DFT results

Q: What does PBE give for lead iron tantalate in Pmm2 ((010) biaxial strain, ε = -2%) (remark: not the ground state)?
A: The net moment is 0.41 μB/atom.

Task: estimate the r²SCAN+rVV10 result for AgCrTe2 in R3m (+2% biaxial strain in the (0001) plane).
Answer: net moment 0.75 μB/atom

Task: estimate the PBEsol result for MnCoNi2 in Pmmm (-3% uniaxial strain along [100]).
Answer: net moment 0.00 μB/atom

Task: estimate the LDA (VWN) result for copper(II) fluoride in P42/mnm.
Answer: net moment 0.00 μB/atom

Q: What does WC give for gadolinium oxytelluride in I4/mmm?
A: The net moment is 2.80 μB/atom.

Task: estimate the r2SCAN result for CaCu5-type lanthanum pentanickel.
Answer: net moment 0.29 μB/atom

Task: estimate the PBE+D3(BJ) result for SbVSe4 in P-6m2 (-0.5% axial strain in the [11-20] direction).
Answer: net moment 0.15 μB/atom

Q: What does HSE06 give for gadolinium nitride in Fm-3m (at a pressure of 12 GPa)?
A: The net moment is 3.50 μB/atom.
As measured, GdN (Fm-3m) at ambient pressure has a saturation moment per atom of 3.5 μB.

Q: What does LDA give for RuIr in Pm-3m (keeping the RuTa lattice)?
A: The net moment is 0.30 μB/atom.

Q: What does SCAN give for BaYAgCuO5 in P4mm ((001) biaxial strain, ε = +0.5%)?
A: The net moment is 0.10 μB/atom.

Q: What does PBEsol give for CrMoS6 in P4/mmm (at a pressure of 4 GPa)?
A: The net moment is 0.09 μB/atom.

Q: What does LDA give for PbMnTe2 in C2/m?
A: The net moment is 0.00 μB/atom.

Task: estimate the WC result for EuBi3 in P4/mmm ((001) biaxial strain, ε = -1.5%).
Answer: net moment 0.00 μB/atom

Task: estimate the PBE+U result for BaEuSi4 in Pnma.
Answer: net moment 1.17 μB/atom

Q: What does RPBE give for Ba2RuTaO6 in P4/mmm?
A: The net moment is 0.10 μB/atom.

Task: estimate the r2SCAN result for CdNiSe2 in R3m (+1.6% (0001) biaxial strain, out-of-plane dimension fixed).
Answer: net moment 0.42 μB/atom

Q: What does optB88-vdW give for CaPdCoSb2 in P-4m2?
A: The net moment is 0.00 μB/atom.

Q: What does LDA give for Co2PtPd in Pmmm?
A: The net moment is 1.07 μB/atom.

Q: What does PBE+U give for calcite-type chromium borate (ferromagnetic)?
A: The net moment is 0.60 μB/atom.

Task: estimate the PBE result for NbWCo6 in P-6m2 (AFM, alternating (0001) planes).
Answer: net moment 0.00 μB/atom

Q: What does optB86b-vdW give for Fe3Co4Ni5 in Pmmm?
A: The net moment is 1.47 μB/atom.

Task: estimate the PBEsol result for HfZr2CrF12 in R-3m (+3.6% biaxial strain in the (0001) plane, other dimensions held) (remark: doubtful).
Answer: net moment 0.29 μB/atom

Task: estimate the r2SCAN result for Rb2NaFeF6 in Fm-3m.
Answer: net moment 0.50 μB/atom

Task: estimate the PBEsol+U result for manganese selenide in R-3m (+2% (0001) biaxial strain, out-of-plane dimension fixed).
Answer: net moment 0.00 μB/atom